Simulation summary

crystal	space group	system	theory	remark	result
(0001) face of beta-Si3N4 carrying 6.0 NH2 sites and 6.0 NH sites per nm²	-	band of the symmetric N-H stretch of weakly hydrogen-bonded NH2 bonded to Hf and Si (one mode per cell) at the reacting site after the step N-HfCl3* + NH3 → N-HfCl2(NH2)* + HCl (earlier: HfCl4 binds at N-H and loses Cl as HCl), 1.5 nm² cell	DFT-PBEsol	such values missed their lab check in r2SCAN+rVV10; the product may have lower forms	harmonic vibrational frequency 3379 1/cm
a-Al2O3 (7.2 OH/nm²)	-	C atom (bonded to 3 H and C) of intact adsorbed RuCpEt(CO)2, coverage 0.90 per nm²	HSE06 ΔSCF on r2SCAN+rVV10 geometries	not checked against measurements; one small patch, and a learned potential made the glass; the surface is metastable, as it has a lower form	core-level C 1s binding-energy shift (relative to C bonded to 3 H and C in gaseous RuCpEt(CO)2) -0.26 eV
clean GaN(10-10)	-	band of the antisymmetric Ga-N stretch of NH bonded to three Ga (mixed with the skeletal bend at NH bonded to three Ga; 2 modes per cell) at the reacting site after the step H2O(g) → OH* + H* (at two bonded surface atoms (bare Ga and bare N)), 1.3 nm² cell	rev-vdW-DF2	the product may have lower forms	bond length averaged over the stretching bonds 1.951 Å
amorphous indium gallium zinc oxide with an atomic ratio of In:Ga:Zn = 1:1:4	-	Ga atom (neighbours O at 1.80, 1.82 and 1.84 Å; H at 1.71 Å; nearest metal Zn at 2.89 Å; 1.71 Å from the defect) at an O vacancy holding one H (charge +1; as H on metal; the missing O was bonded to 1 Ga and 2 Zn; nearest metals Zn at 1.9 Å, Ga at 1.9 Å, Zn at 2.3 Å, Zn at 3.5 Å and In at 3.6 Å)	LAK on r2SCAN geometries	such values missed their lab check; a learned potential made the glass	⁷¹Ga quadrupole coupling C_Q (eQV_zz/h) -17.1 MHz; quadrupolar asymmetry 0.78
I-doped Ir(111) (one substitutional dopant, site 2.2 Å below the surface)	-	-	rev-vdW-DF2	this method missed its lab check on pure metals	substitutional formation energy E_f (μ_I from gaseous HI minus 1/2 H2, μ_Ir from bulk solid Ir) 3.80 eV; energy change on moving the impurity to this site from an equivalent site 4.4 Å below the surface -0.47 eV
gaseous MoCp2	-	name: bis(cyclopentadienyl)molybdenum	PBE0-D3(BJ)//ωB97X-D3(BJ)	-	vertical ionisation energy (VIE) 5.87 eV; adiabatic IP 5.81 eV
gas-phase dissociative ionization e⁻ + WCp2H → WCpH + Cp⁺ + 2 e⁻	-	-	r2SCAN-D4//ωB97X-D3(BJ)	not checked against measurements	thermochemical threshold at 0 K 13.44 eV
gas-phase dissociation InF3(NHMe2)⁻ → InF2(NHMe2)⁻ + F	-	-	ωB97M-V//ωB97X-D3(BJ)	not checked against measurements	energy of dissociation at 0 K 3.64 eV
one Hf atom on a freestanding ML h-BN membrane with a single N-site vacancy (V_N)	-	-	HSE06+rVV10 on r2SCAN+rVV10 geometries	the same calculation in r2SCAN+rVV10 missed its lab check; a lower state that displaces an atom of the sheet isn't counted	binding energy at the most stable site, relative to the free atom (positive = bound) 3.88 eV; energy of the most strongly bound site measured from the adatom state on the pristine sheet -3.10 eV
Se-substitutional Ag in freestanding ML 2H-WSe2	-	-	DFT-HSE06	such values missed their lab check	ε(1+/0) − Ev 0.72 eV; Ec − ε(1+/0) 1.36 eV; Fermi-level position of the +1/0 charge-state transition, with the vacuum level as zero -4.76 eV; ε(0/1-) − Ev 1.67 eV; Ec − ε(0/1-) 0.40 eV; Fermi-level position of the 0/-1 charge-state transition, with the vacuum level as zero -3.80 eV
a-InGaO (In:Ga = 1:5)	-	O atom (bonded to 1 In and 2 Ga at 1.84 to 2.21 Å), defect-free, quenched sample 2	HSE06 on r2SCAN geometries	such values missed their lab check; a learned potential made the glass	¹⁷O quadrupole coupling constant (C_Q) 5.69 MHz
CuAl2	I4/mcm	(101) surface plane, outer planes as cut: Al/Al/Cu/Al at depths of 0.0/1.2/1.5/1.9 Å, axes: 6.0 × 6.0 × 4.9 Å	rev-vdW-DF2	not checked against measurements	E_vac − EF 4.16 eV